Computed values

## Ta2Mn2Ir3Rh in Fmmm
r2SCAN meta-GGA results
remark: doubtful: it relaxed to a cell whose proportions differ from the given one's by over 8%
magnetic moment: 0.94 μB/atom

## TiNb2Mn3 in P4/mmm, +1% uniaxial strain along [100], other dimensions held
GGA-PBEsol results
magnetic moment: 0.05 μB/atom

## anti-ThCr2Si2-type Gd2BiO2, +2% biaxial strain in the (001) plane
SCAN+rVV10 results
magnetic moment: 2.81 μB/atom

## NiCu in Pm-3m
mBEEF results
magnetic moment: 0.19 μB/atom

## PdFeOTe in P4/nmm, at 4.5 GPa
HSE06 hybrid DFT results
magnetic moment: 1.05 μB/atom

## Co2MnNiB2 in Fmm2, +2.25% shear strain between [001] and [100]
GGA-PBEsol results
magnetic moment: 0.77 μB/atom

## Fe2Zn2OSe3 in C222
GGA-PBEsol results
magnetic moment: 0.00 μB/atom

## FePdNi in I4mm
DFT-LDA results
magnetic moment: 1.23 μB/atom

## Fe3GaPb2 in P6/mmm
DFT-LDA results
magnetic moment: 0.00 μB/atom

## TaCo2Al in Fm-3m
WC results
magnetic moment: 0.49 μB/atom
measured: saturation moment per atom = 0.375 μB (L2_1)

## ZrWCoSi2 in F222
r2SCAN+rVV10 results
magnetic moment: 0.43 μB/atom

## CoPt2Ni in P2/m, +2.4% biaxial strain in the (001) plane, other dimensions held
HSE06 hybrid DFT results
magnetic moment: 0.89 μB/atom

## Ca2DyO3 in P-3m1
PBEsol+SOC results
magnetic moment: 0.74 μB/atom

## SrEuIr4Ge4 in Cmmm
r2SCAN+SOC results
magnetic moment: 0.69 μB/atom

## PtVTe3S in P3m1
r2SCAN+D3(BJ) results
magnetic moment: 0.28 μB/atom

## FePtCoNi5 in P4/mmm
r2SCAN meta-GGA results
magnetic moment: 1.14 μB/atom